Computed values

Within LAK on r2SCAN geometries, a Zn atom (bonded to 4 O; 2.90 Å from the defect) at interstitial H (charge +1; as a hydroxyl; nearest metals Zn at 2.5 Å, Ga at 2.7 Å, In at 2.8 Å, Zn at 2.9 Å and Zn at 3.0 Å) in underdense amorphous InGaZnO4 of density 5.53 g/cm³ (remark: such values missed their lab check; a learned potential made the glass) is found to have a ⁶⁷Zn quadrupolar coupling constant C_Q of 31.6 MHz.